bare Ru(0001), surface Ru atom (bonded to 9 Ru, and to 2 Si of the adsorbate; 0.1 Å above the adsorbate-free surface's top heavy atom) beside reacted Si2H6 (split into H2Si2 (on Ru) and 4 × H (on Ru)), coverage 0.99 per nm²; RPBE ΔSCF on r2SCAN+rVV10 geometries (remark: its lab check passed, but had no case like this; other products may be lower); core-level Ru 3d5/2 binding energy (from the Fermi level, calibrated to one measured line): 279.65 eV; core-level Ru 3d5/2 binding-energy shift (relative to the substrate's own line): -0.35 eV